Q: What does r2SCAN with HSE06 band edges give for BeTe(110) contacted by Y3Si5 (remark: this method failed a lab check: a barrier's change between two contacts on one III–V crystal; this method failed a lab check: a barrier's change between two nitrides or other such compounds on Si or Ge)?
A: The electron barrier is 1.86 eV and the hole barrier is 0.55 eV.